aluminum-doped 4H-SiC with a doping concentration of 10^19.25 cm⁻³, grown at 1870 °C and anion share 1 by HSE06 defect energies in mass action -> log10 of the hole concentration in cm⁻³ 18.06, decimal logarithm of the compensation charge density in cm⁻³ 14.91, supersaturation in energy terms -0.514 eV
AlSb with 30% GaSb, doped with 10^20.35 cm⁻³ Zn, grown at 575 °C with anion share 1 and 10^−3 bar of hydrogen, annealed at 350 °C by VASP (PBEsol with hybrid band edges) -> log10 of the hole concentration in cm⁻³ 20.12, acceptor ionization energy EA 0.0267 eV, decimal logarithm of the compensation charge density in cm⁻³ 19.53, supersaturation in energy terms 0.125 eV
MgTe:Na (48% ZnTe, [Na] = 10^16 cm⁻³, growth temperature 650 °C, anion share 1) by VASP (PBEsol) -> log10 of the hole concentration in cm⁻³ 17.05, decimal logarithm of the compensation charge density in cm⁻³ 12.83, supersaturation in energy terms -0.665 eV
GaAs with Zn impurities at 10^19.7 cm⁻³, grown at 1000 °C under conditions corresponding to 0.4 on a scale from anion-poor (0) to anion-rich (1) by VASP (PBEsol with hybrid band edges) -> log10 of the hole concentration in cm⁻³ 19.70, supersaturation in energy terms -0.211 eV